Simulation summary

Calculations on TeSe2 (R-3m) with HSE06+D3 yield a unit-cell parameter a of 3.913 Å, a length of lattice vector c of 19.10 Å, a mass density of 5.618 g/cm³, an avg. NN distance rNN of 2.789 Å and a mean interlayer d-spacing of 6.366 Å.
With r2SCAN, we obtain for triclinic LaAg9Zn3 (P-1, No. 2) a unit-cell parameter a of 5.270 Å, a lattice parameter b of 7.051 Å and a length of lattice vector c of 7.204 Å.
With r2SCAN, we obtain for tetragonal W2Ir9Pd (P4/mmm, No. 123) a unit-cell parameter a of 3.873 Å and a length of lattice vector c of 11.57 Å.
Calculations on Pt substituting for Ru in Ru2Co3Cu5 (P-6m2) (25% Pt) with PBEsol yield a unit-cell parameter a of 2.574 Å, a length of lattice vector c of 20.39 Å, an average distance from the dopant site to its 12 nearest neighbors of 2.604 Å and a ΔV/V (per-atom volumes) of 1.242 %.
With PBEsol, we obtain for trigonal BaTiSe3 (P3m1, No. 156) a unit-cell parameter a of 4.523 Å, a length of lattice vector c of 7.402 Å, a mass density of 5.345 g/cm³, an avg. NN distance rNN of 2.696 Å and a separation of the closest pair of atoms of 2.405 Å.
Calculations on a Te atom occupying a S lattice site (TeS) in 3R-CuCNS (on 1 of 8 sublattice sites) with HSE06 yield a unit-cell parameter a of 3.957 Å, a length of lattice vector c of 16.53 Å, an average distance from the dopant site to its nearest neighbor of 2.023 Å and a ΔV/V (per-atom volumes) of 4.271 %.
Calculations on tetragonal Zr3Pt5 (P4/mmm, No. 123) with r2SCAN yield a unit-cell parameter a of 3.499 Å and a length of lattice vector c of 11.62 Å.
Calculations on an In atom occupying a Zn lattice site (InZn) in tetragonal Ti2ZnSb3 (P-4m2, No. 115) (on 1 of 4 sublattice sites) with r2SCAN yield a unit-cell parameter a of 3.857 Å, a length of lattice vector c of 8.308 Å, an average distance from the dopant site to its 8 nearest neighbors of 2.878 Å and a ΔV/V (per-atom volumes) of 1.987 %.
With r2SCAN, we obtain for Bi substituting for Re in a sheet of ReOF2 (1 in 8) a unit-cell parameter a of 3.727 Å, a lattice parameter b of 5.433 Å, a vertical height h between the lowest and highest atoms of 5.815 Å, an average distance from the dopant site to its 4 nearest neighbors of 2.178 Å and a per-atom area change ΔA/A0 of -0.387 %.
With PBEsol, we obtain for a K atom occupying a Ba lattice site (KBa) (9-fold site) in monoclinic Ba3Al2Sn3 (P21/m, No. 11) (on 1 of 12 sublattice sites) a unit-cell parameter a of 4.795 Å, a lattice parameter b of 16.28 Å, a length of lattice vector c of 6.845 Å, an average distance from the dopant site to its 9 nearest neighbors of 3.580 Å and a ΔV/V (per-atom volumes) of -0.062 %.
With r2SCAN, we obtain for tetragonal MgTiCu4In2 (P4/mmm, No. 123) a unit-cell parameter a of 4.428 Å and a length of lattice vector c of 6.226 Å.
Calculations on Zr6PdBi2 (P31m) with r2SCAN yield a unit-cell parameter a of 7.954 Å and a length of lattice vector c of 3.740 Å.
Calculations on a Nb atom occupying a Ti lattice site (NbTi) in orthorhombic Sr3Ti2RuO9 (Cmmm, No. 65) (on 1 of 4 sublattice sites) with r2SCAN yield a unit-cell parameter a of 5.565 Å, a lattice parameter b of 16.70 Å, a length of lattice vector c of 3.936 Å, an average distance from the dopant site to its 6 nearest neighbors of 1.967 Å and a ΔV/V (per-atom volumes) of 1.683 %.
Calculations on Y substituting for Yb in YbPdPb (P-62m) (1 in 9) with r2SCAN yield a unit-cell parameter a of 7.850 Å, a length of lattice vector c of 3.825 Å, an average distance from the dopant site to its 11 nearest neighbors of 3.202 Å and a ΔV/V (per-atom volumes) of -0.064 %.
Calculations on a Ge atom occupying a Si lattice site (GeSi) in tetragonal Ir2Ni4GaSi (P-4m2, No. 115) (on 1 of 4 sublattice sites) with PBEsol yield a unit-cell parameter a of 3.747 Å, a length of lattice vector c of 6.811 Å, an average distance from the dopant site to its 12 nearest neighbors of 2.562 Å and a ΔV/V (per-atom volumes) of 0.571 %.
With r2SCAN, we obtain for monoclinic SnGe6Si (Cm, No. 8) a unit-cell parameter a of 15.11 Å, a lattice parameter b of 4.059 Å and a length of lattice vector c of 7.031 Å.